NaZn(SO₄)F (C2/c) by DFT-r2SCAN → per-atom electron population of the occupied Zn(3d) states 10, zinc 3d band centre (filled states only, valence band top at zero) -3.58 eV, per-atom electron population of the occupied S(3p) states 1.2, sulfur 3p band centre (filled states only, valence band top at zero) -6.14 eV, per-atom electron population of the occupied O(2p) states 5.0, oxygen 2p band centre (filled states only, valence band top at zero) -2.87 eV
La₆AsO₁₂ (R3̄) by DFT-r2SCAN → per-atom electron population of the occupied As(4p) states 1.2, mean energy of the filled arsenic 4p states measured from the Fermi level -4.51 eV, per-atom electron population of the occupied O(2p) states 4.8, mean energy of the filled oxygen 2p states measured from the Fermi level -1.47 eV
LaY2Ni6 (P6/mmm) by DFT-r2SCAN → per-atom electron population of the occupied La(5d) states 2.4, mean energy of the filled lanthanum 5d states measured from the Fermi level -2.63 eV, per-atom electron population of the occupied La(4f) states 0.2, mean energy of the filled lanthanum 4f states measured from the Fermi level -1.86 eV, per-atom electron population of the occupied Y(4d) states 2.1, mean energy of the filled yttrium 4d states measured from the Fermi level -2.50 eV
CaScAuZn (P4mm) by DFT-r2SCAN → per-atom electron population of the occupied Sc(3d) states 2.1, mean energy of the filled scandium 3d states measured from the Fermi level -1.93 eV, per-atom electron population of the occupied Au(5d) states 9.7, mean energy of the filled gold 5d states measured from the Fermi level -5.02 eV, per-atom electron population of the occupied Zn(3d) states 10, mean energy of the filled zinc 3d states measured from the Fermi level -7.25 eV
Sc₂S₂BrCl (Pmm2) by r2SCAN+rVV10 → per-atom electron population of the occupied Sc(3d) states 1.6, per-atom electron population of the occupied S(3p) states 4.8, sulfur 3p band centre (filled states only, valence band top at zero) -1.94 eV, per-atom electron population of the occupied Br(4p) states 5.4, bromine 4p band centre (filled states only, valence band top at zero) -1.96 eV, per-atom electron population of the occupied Cl(3p) states 5.4
YV₆Ge₆ (Immm) by DFT-r2SCAN → per-atom electron population of the occupied Ge(4p) states 2.9, mean energy of the filled germanium 4p states measured from the Fermi level -3.01 eV
Sr4Zn3F14 (P-62m) by DFT-r2SCAN → per-atom electron population of the occupied Zn(3d) states 10, zinc 3d band centre (filled states only, valence band top at zero) -2.89 eV, per-atom electron population of the occupied F(2p) states 5.8, fluorine 2p band centre (filled states only, valence band top at zero) -2.05 eV
FeNb₃Se₁₀ (Pm) by r2SCAN+rVV10 → per-atom electron population of the occupied Fe(3d) states 6.5, mean energy of the filled iron 3d states measured from the Fermi level -2.89 eV, per-atom electron population of the occupied Nb(4d) states 4.1, per-atom electron population of the occupied Se(4p) states 4.3, mean energy of the filled selenium 4p states measured from the Fermi level -3.59 eV
Ce₂SnO₂ (I4/mmm) by DFT-r2SCAN → per-atom electron population of the occupied Ce(5d) states 1.5, mean energy of the filled cerium 5d states measured from the Fermi level -4.34 eV, per-atom electron population of the occupied Ce(4f) states 1.1, mean energy of the filled cerium 4f states measured from the Fermi level -1.03 eV, per-atom electron population of the occupied Sn(5s) states 1.5, mean energy of the filled tin 5s states measured from the Fermi level -6.84 eV
Na₂Mn(SeO₄)₂·2H₂O (P2₁/c) by r2SCAN+U → per-atom electron population of the occupied O(2p) states 5.0, oxygen 2p band centre (filled states only, valence band top at zero) -3.72 eV
Cu₂MnAlSe₄ (I4̄2m) by DFT-r2SCAN → per-atom electron population of the occupied Cu(3d) states 9.7, mean energy of the filled copper 3d states measured from the Fermi level -1.99 eV, per-atom electron population of the occupied Mn(3d) states 5.3, mean energy of the filled manganese 3d states measured from the Fermi level -3.09 eV, per-atom electron population of the occupied Al(3p) states 1.7, per-atom electron population of the occupied Se(4p) states 4.8
ordered FeSe₀.₅S₁.₅ (Pm) by DFT-r2SCAN → per-atom electron population of the occupied Fe(3d) states 6.9, iron 3d band centre (filled states only, valence band top at zero) -1.49 eV, per-atom electron population of the occupied Se(4p) states 4.2, selenium 4p band centre (filled states only, valence band top at zero) -4.49 eV, per-atom electron population of the occupied S(3p) states 4.3, sulfur 3p band centre (filled states only, valence band top at zero) -4.65 eV
C₁₈H₃₀Cl₂O₂P₂PtS₂ (P1̄) by r2SCAN+rVV10 → per-atom electron population of the occupied P(3p) states 2.3, phosphorus 3p band centre (filled states only, valence band top at zero) -4.88 eV, per-atom electron population of the occupied O(2p) states 4.8, oxygen 2p band centre (filled states only, valence band top at zero) -4.95 eV, per-atom electron population of the occupied S(3p) states 3.8, sulfur 3p band centre (filled states only, valence band top at zero) -3.25 eV
C20H14ClN (P-1) by r2SCAN+rVV10 → per-atom electron population of the occupied Cl(3p) states 5.1, chlorine 3p band centre (filled states only, valence band top at zero) -3.34 eV
LaPdPt₂Al₂ (P3̄m1) by DFT-r2SCAN → per-atom electron population of the occupied La(5d) states 2.0, mean energy of the filled lanthanum 5d states measured from the Fermi level -2.48 eV, per-atom electron population of the occupied La(4f) states 0.2, mean energy of the filled lanthanum 4f states measured from the Fermi level -1.95 eV, per-atom electron population of the occupied Pd(4d) states 9.3, mean energy of the filled palladium 4d states measured from the Fermi level -3.42 eV
CsPdRhF₆ (Imma) by DFT-r2SCAN → per-atom electron population of the occupied F(2p) states 5.6, fluorine 2p band centre (filled states only, valence band top at zero) -4.51 eV